Calculated properties

r²SCAN predicts that complex of one oxygen vacancy and 2 fluorine atoms near the a-Al2O3/a-In3GaZn2O8 interface (6.7 Å from interface 2 on the amorphous In3GaZn2O8 side) (remark: one site in one model; the defect moves or rebonds away from this site; a lower structure may be missing; not checked against measurements) has a passivation reaction energy referenced to F2 molecules, with the Fermi level at mid-gap of amorphous In3GaZn2O8 (negative = exothermic) of -4.53 eV and a passivation reaction energy ΔE (reactants 2 HF, product H2, negative if exothermic), E_F at amorphous In3GaZn2O8 midgap of 1.10 eV.
HSE06 gives complex of one oxygen vacancy and 2 fluorine atoms near the a-HfO2/a-In3GaZn2O8 interface (0.1 Å from interface 1 on the amorphous HfO2 side) (remark: one site in one model; a lower structure may be missing; not checked against measurements) a passivation reaction energy referenced to F2 molecules, with the Fermi level at mid-gap of amorphous In3GaZn2O8 (negative = exothermic) of -4.93 eV and a passivation reaction energy ΔE (reactants 2 HF, product H2, negative if exothermic), E_F at amorphous In3GaZn2O8 midgap of 0.88 eV.
HISS predicts that V_O with added F near the a-Al2O3/a-SiO2 interface (1.2 Å from interface 1 on the amorphous Al2O3 side) (remark: one site in one model; a nearby site is lower; a lower state of another sort isn't counted; includes a wider rearrangement of the stack; a lower structure may be missing; not checked against measurements) has a passivation reaction energy referenced to F2 molecules, with the Fermi level at mid-gap of amorphous Al2O3 (negative = exothermic) of -5.56 eV and a reaction energy for passivating the defect with HF and liberating 1/2 H2, Fermi level at the middle of the amorphous Al2O3 band gap (exothermic negative) of -2.52 eV.
HSE06 predicts that V_O with added F near the a-Al2O3/a-InGaZn4O7 interface (0.2 Å from interface 2 on the amorphous InGaZn4O7 side) (remark: one site in one model; a lower structure may be missing; includes a wider rearrangement of the stack; not checked against measurements) has a passivation reaction energy referenced to F2 molecules, with the Fermi level at mid-gap of amorphous InGaZn4O7 (negative = exothermic) of -4.04 eV and a reaction energy for passivating the defect with HF and liberating 1/2 H2, Fermi level at the middle of the amorphous InGaZn4O7 band gap (exothermic negative) of -1.13 eV.
r²SCAN gives an O vacancy with added 2 F near the interface of SiO2 on Si(001) (model 2) (0.2 Å from interface 1 on the amorphous SiO2 side) (remark: one site in one model; not checked against measurements) a reaction energy ΔE for passivation with a reservoir of F2 molecules (Fermi level in the middle of the silicon band gap, negative when exothermic) of -8.91 eV and a passivation reaction energy (negative if exothermic) from 2 HF, releasing H2 (Fermi level at mid-gap of Si) of -3.28 eV.
r²SCAN predicts that an O vacancy with added 2 F near the interface of amorphous SiO2 on amorphous InGaZnO4 (3.1 Å into the amorphous InGaZnO4 from interface 2) (remark: one site in one model; a lower structure may be missing; not checked against measurements) has a passivation reaction energy referenced to F2 molecules, with the Fermi level at mid-gap of amorphous InGaZnO4 (negative = exothermic) of -6.64 eV and a passivation reaction energy ΔE (reactants 2 HF, product H2, negative if exothermic), E_F at amorphous InGaZnO4 midgap of -1.01 eV.
HSE06 predicts that V_O with added F near the a-HfO2/a-InGa3Zn2O8 interface (0.2 Å from interface 1 on the amorphous HfO2 side) (remark: one site in one model; includes a wider rearrangement of the stack; a lower structure may be missing; not checked against measurements) has a passivation reaction energy referenced to F2 molecules, with the Fermi level at mid-gap of amorphous InGa3Zn2O8 (negative = exothermic) of -2.14 eV and a reaction energy for passivating the defect with HF and liberating 1/2 H2, Fermi level at the middle of the amorphous InGa3Zn2O8 band gap (exothermic negative) of 0.76 eV.
HSE06 gives V_O with added F near the a-HfO2/a-In2O3 interface (2.4 Å from interface 1 on the amorphous In2O3 side) (remark: one site in one model; a lower structure may be missing; not checked against measurements) a passivation reaction energy referenced to F2 molecules, with the Fermi level at mid-gap of amorphous In2O3 (negative = exothermic) of -2.64 eV and a reaction energy for passivating the defect with HF and liberating 1/2 H2, Fermi level at the middle of the amorphous In2O3 band gap (exothermic negative) of 0.27 eV.
HISS gives an O vacancy with added F near the interface of SiO2 on the polar faces of GaN (0.7 Å into the amorphous SiO2 from interface 1, the Ga face, (0001), of GaN against SiO2) (remark: one site in one model; not checked against measurements) a ΔE_rxn for passivation at E_F = (E_C + E_V)/2 of GaN (molecular F2 reservoir, negative = exothermic) of -5.73 eV and a passivation reaction energy (negative if exothermic) from HF, releasing 1/2 H2 (Fermi level at mid-gap of GaN) of -2.69 eV.
HSE06 predicts that an O vacancy with added 2 F near the interface of amorphous HfO2 on amorphous SiO2 (1.2 Å into the amorphous HfO2 from interface 1) (remark: one site in one model; a nearby site is lower; a lower state of another sort isn't counted; a lower structure may be missing; includes a wider rearrangement of the stack; not checked against measurements) has a passivation reaction energy referenced to F2 molecules, with the Fermi level at mid-gap of amorphous HfO2 (negative = exothermic) of -8.22 eV and a passivation reaction energy ΔE (reactants 2 HF, product H2, negative if exothermic), E_F at amorphous HfO2 midgap of -2.41 eV.
r²SCAN gives an O vacancy with added F near the interface of Al2O3 on Al0.25Ga0.75N(0001) (0.8 Å into the amorphous Al2O3 from interface 1, the Ga face, (0001), of Al0.25Ga0.75N against Al2O3) (remark: one site in one model; a nearby site is lower; a lower state of another sort isn't counted; a lower structure may be missing; not checked against measurements) a ΔE_rxn for passivation at E_F = (E_C + E_V)/2 of Al0.25Ga0.75N (molecular F2 reservoir, negative = exothermic) of -5.50 eV and a passivation reaction energy (negative if exothermic) from HF, releasing 1/2 H2 (Fermi level at mid-gap of Al0.25Ga0.75N) of -2.69 eV.
HSE06 predicts that complex of one oxygen vacancy and 2 fluorine atoms near the a-HfO2/a-InGaZn4O7 interface (1.8 Å from interface 1 on the amorphous HfO2 side) (remark: one site in one model; the defect moves or rebonds away from this site; a lower structure may be missing; not checked against measurements) has a passivation reaction energy referenced to F2 molecules, with the Fermi level at mid-gap of amorphous InGaZn4O7 (negative = exothermic) of -3.99 eV and a passivation reaction energy ΔE (reactants 2 HF, product H2, negative if exothermic), E_F at amorphous InGaZn4O7 midgap of 1.82 eV.
HISS predicts that an O vacancy with added 2 F near the interface of amorphous Al2O3 on amorphous InGaZnO4 (5.1 Å into the amorphous Al2O3 from interface 1) (remark: one site in one model; a nearby site is lower; a lower state of another sort isn't counted; a lower structure may be missing; not checked against measurements) has a passivation reaction energy referenced to F2 molecules, with the Fermi level at mid-gap of amorphous InGaZnO4 (negative = exothermic) of -6.33 eV and a passivation reaction energy ΔE (reactants 2 HF, product H2, negative if exothermic), E_F at amorphous InGaZnO4 midgap of -0.25 eV.
HSE06 predicts that an O vacancy with added 2 F near the interface of HfO2/SiO2 on Si0.75Ge0.25(001) strained to Si (in amorphous SiO2, 0.1 Å from interface 1, where SiO2 meets the top (001) surface of Si0.75Ge0.25) (remark: one site in one model; not checked against measurements) has a ΔE_rxn for passivation at E_F = (E_C + E_V)/2 of Si0.75Ge0.25 (molecular F2 reservoir, negative = exothermic) of -7.76 eV and a passivation reaction energy (negative if exothermic) from 2 HF, releasing H2 (Fermi level at mid-gap of Si0.75Ge0.25) of -1.95 eV.
HSE06 gives a germanium dangling bond with three germanium neighbors after fluorine addition, close to the interface of HfO2 with Ge(001) (0.4 Å deep in Ge, interface 1, top HfO2/Ge(001) interface) (remark: one site in one model; the site was built around H, so may be tight; a lower structure may be missing; not checked against measurements) a reaction energy ΔE for passivation with a reservoir of F2 molecules (Fermi level in the middle of the germanium band gap, negative when exothermic) of -3.93 eV and an energy of the passivation reaction consuming HF and liberating 1/2 H2, for a Fermi level in the middle of the Ge gap (negative values exothermic) of -1.03 eV.
HSE06 gives a Ge dangling bond (backed by three Ge) with added F near the interface of SiO2 on Ge(001) (0.7 Å into the Ge from interface 1) (remark: one site in one model; the site was built around H, so may be tight; a lower structure may be missing; not checked against measurements) a reaction energy ΔE for passivation with a reservoir of F2 molecules (Fermi level in the middle of the germanium band gap, negative when exothermic) of -3.38 eV and an energy of the passivation reaction consuming HF and liberating 1/2 H2, for a Fermi level in the middle of the Ge gap (negative values exothermic) of -0.47 eV.